Calculated properties

We ran DFT (PBEsol) on a FePt₂(001) slab in I4₁/amd, #141 (5.7 Å film) and found that its surface energy is 2.63 J m-2. We ran DFT (PBEsol) on a Mo₂CoNi(100) slab in I4/mmm, #139 (7.4 Å film) and found that its net magnetic moment μ is 0.05 μB per atom. We ran rVV10 on TaSeS in Cm, #8 and found that its mass density is 7.473 g/cm3, its mean nearest-neighbour (NN) spacing is 2.536 angstrom, its length of lattice vector a is 25.08 angstrom, its lattice parameter b is 3.466 angstrom, its c-axis lattice parameter is 5.994 angstrom and its angle β between the conventional lattice vectors a and c is 95.09 °. When W₂Pt₆CuAg₃ in I4mm, #107 is calculated with OFR2 (remark: doubtful: it includes the strain energy of another functional's geometry), the formation enthalpy is -0.13 eV atom⁻¹. We ran SevenNet-0 (machine-learned potential) on a neutral vacancy on the H sublattice in NaHF₂ in Pnnm, #58 (32-atom cell, from the pure elements) and found that its formation energy is 2.93 eV. When a Zr₂NiCu(010) slab in P2₁/m, #11 (8.3 Å film) is calculated with hybrid DFT (HSE06), the electron work function is 3.79 eV. We ran DFT (PBEsol) on a scheelite-type LiBiF₄(101) slab (9.6 Å film) and found that its ionization potential (IP) is 6.90 eV. We ran DFT (PBEsol) on a neutral vacancy on the C sublattice (site 1 of 2) in Hf₅C₃Sn₂ in P-1, #2 (30-atom cell, from the pure elements) and found that its formation energy is 3.35 eV. We ran hybrid DFT (HSE06) on the (010) surface of Sr2Bi2O2S3 in C2/m (5.9 Å film) and found that its CBM depth below vacuum is 3.42 eV. We ran DFT (r2SCAN) on VCr₆ in C2/m, #12 and found that its density of states N(E) averaged over approximately EF ± 0.4 eV is 0.576 states/eV per atom. We ran BLYP on a (110) film of Zr3Se (about 8 Å thick, with Hf for the outermost Zr) and found that its calculated band-gap energy is 0.00 eV. We ran DFT (r2SCAN) on La₂ScTe₂S₂ in I4/mmm, #139 and found that its formation enthalpy is -2.04 eV atom⁻¹.